Simulation summary

Compound  Space group  Method  Result  experimental value
AlN  -  HSE06  formation energy from the elements -1.5 eV per atom  formation enthalpy -318 kJ/mol, or -1.648 eV/atom (hexagonal, 298 K)
HfMgPt$_{2}$Sb$_{2}$  No. 115  r2SCAN+rVV10  formation energy from the elements -0.9 eV per atom  -
Ca$_{3}$N$_{2}$  No. 87  r2SCAN  volume 19 Å^3/atom  -
In$_{2}$Mo$_{3}$N$_{6}$  No. 193  r2SCAN  mass per unit volume 7.98 g/cm3; cohesion energy 4.91 eV per atom; Fermi-level density of states 0.055 per eV per atom  -